Relaxed structures from a DFT study of the reaction Si2H6* → 2 SiH3* on Mo(321) precovered with 3.0 (CH3)3CN per nm²

They can include metastable forms and reference structures, such as a clean host or a free molecule. Learned potentials proposed many of the starting structures, and made any amorphous part.

A slab (C20H45Mo99N5), relaxed in rev-vdW-DF2 with the first 45 atoms held:
169
Lattice="13.6343 0 0 -5.9991 12.2436 0 0 0 27.5" pbc="T T F"
Mo 0 0 6
Mo 2.363 1.36 6
Mo 4.727 2.721 6
Mo 7.09 4.081 6
Mo 9.453 5.442 6
Mo -1.818 6.802 6
Mo 0.545 8.162 6
Mo 2.909 9.523 6
Mo 5.272 10.883 6
Mo 9.271 0.291 6.841
Mo 11.635 1.652 6.841
Mo 0.364 3.012 6.841
Mo 2.727 4.373 6.841
Mo 5.09 5.733 6.841
Mo 7.453 7.093 6.841
Mo -3.818 8.454 6.841
Mo -1.454 9.814 6.841
Mo 0.909 11.175 6.841
Mo 4.908 0.583 7.683
Mo 7.272 1.943 7.683
Mo 9.635 3.304 7.683
Mo -1.636 4.664 7.683
Mo 0.727 6.025 7.683
Mo 3.09 7.385 7.683
Mo 5.454 8.745 7.683
Mo 7.817 10.106 7.683
Mo -3.454 11.466 7.683
Mo 0.545 0.875 8.525
Mo 2.909 2.235 8.525
Mo 5.272 3.595 8.525
Mo 7.635 4.956 8.525
Mo 9.998 6.316 8.525
Mo -1.272 7.677 8.525
Mo 1.091 9.037 8.525
Mo 3.454 10.397 8.525
Mo 5.817 11.758 8.525
Mo 9.817 1.166 9.366
Mo 12.18 2.526 9.366
Mo 0.909 3.887 9.366
Mo 3.272 5.247 9.366
Mo 5.636 6.608 9.366
Mo 7.999 7.968 9.366
Mo -3.272 9.328 9.366
Mo -0.909 10.689 9.366
Mo 1.454 12.049 9.366
Mo 3.108 0.114 10.208
Mo 5.457 1.459 10.228
Mo 7.821 2.838 10.215
Mo 10.18 4.197 10.202
Mo -1.092 5.568 10.201
Mo 1.278 6.911 10.211
Mo 3.647 8.263 10.244
Mo 6 9.631 10.219
Mo -5.254 10.998 10.22
Mo -3.054 7.226 11.047
Mo 1.69 9.939 11.046
Mo 12.394 0.42 11.056
Mo 1.121 1.762 11.069
Mo 3.484 3.133 11.101
Mo 5.824 4.492 11.054
Mo 8.194 5.849 11.074
Mo -0.7 8.579 11.071
Mo 4.014 11.288 11.075
Mo 8.031 0.696 11.91
Mo 10.404 2.078 11.884
Mo -0.901 3.454 11.873
Mo 1.461 4.77 11.858
Mo 6.174 7.486 11.914
Mo 8.556 8.841 11.896
Mo -2.708 10.234 11.91
Mo -0.318 11.581 11.89
Mo 3.808 6.133 11.954
Mo 10.74 5.102 12.743
Mo -0.516 6.464 12.747
Mo 6.545 10.547 12.745
Mo 3.662 1.005 12.848
Mo 6.09 2.341 12.763
Mo 8.379 3.763 12.757
Mo 1.857 7.808 12.762
Mo -4.709 11.844 12.766
Mo 4.205 9.141 12.856
Mo -0.106 9.454 13.44
Mo 12.904 1.252 13.471
Mo 1.516 2.655 13.532
Mo 3.978 3.905 13.532
Mo 8.788 6.697 13.461
Mo 4.619 12.136 13.483
Mo 6.309 5.287 13.556
Mo -2.563 8.063 13.58
Mo 2.201 10.816 13.619
Mo 8.663 1.565 14.198
Mo 10.897 2.907 14.201
Mo -0.387 4.292 14.197
Mo 6.731 8.28 14.211
Mo -2.112 10.932 14.235
Mo 6.149 0.147 14.293
Mo 1.903 5.629 14.34
Mo -4.687 9.64 14.25
Mo 4.261 6.865 14.466
N 3.226 2.186 14.573
N 6.154 6.561 15.271
N -2.923 9.357 15.328
N 1.973 12.19 15.324
H 5.516 2.154 15.849
N 2.912 6.426 15.865
H -3.388 12.045 15.869
C 3.355 1.867 16.02
H 8.395 5.048 15.993
H 8.675 6.821 16
H 4.957 0.403 16.058
H 1.364 0.997 16.211
H 0.301 6.289 16.246
H 4.587 12.059 16.206
H -1.335 7.38 16.251
H 1.525 8.613 16.332
C 2.412 0.736 16.431
C 4.801 1.48 16.355
H -3.017 6.858 16.399
H 3.784 10.478 16.358
H 3.513 3.977 16.521
H 6.25 4.128 16.51
C 8.185 5.983 16.539
H 9.4 1.943 16.629
C 6.679 6.242 16.625
H 1.886 3.291 16.688
C -2.668 8.994 16.749
H -0.627 9.716 16.677
C 2.473 12.189 16.732
C 2.956 3.09 16.845
C -2.259 7.523 16.829
C 3.837 11.488 16.79
C 2.243 6.737 17.145
H 6.915 8.347 17.138
C 8.633 1.399 17.221
H 7.683 1.951 17.152
C 6.016 4.978 17.171
H 4.932 5.101 17.207
C 0.863 6.06 17.174
C 2.063 8.25 17.224
H 8.861 8.666 17.179
H 0.951 4.97 17.277
H 3.043 8.747 17.25
C -1.518 9.832 17.312
H 1.217 10.505 17.258
H 4.996 1.502 17.44
H -1.779 10.9 17.353
H 2.519 0.519 17.507
H 8.646 5.92 17.539
C 6.394 7.455 17.523
H 5.321 7.689 17.514
H -4.22 10.326 17.514
C -3.938 9.262 17.564
C 1.467 11.493 17.649
H 0.541 12.079 17.725
H 4.207 11.42 17.826
H 3.131 2.913 17.919
H -2.073 7.219 17.873
H 0.259 6.433 18.016
H 1.504 8.525 18.132
H 6.384 4.749 18.185
H 8.97 1.42 18.271
H -1.262 9.507 18.334
H 3.147 5.184 18.411
C 3.002 6.271 18.399
H 3.976 6.761 18.5
H 6.719 7.28 18.561
H -3.787 8.995 18.623
H 1.882 11.378 18.664
H 2.401 6.537 19.283
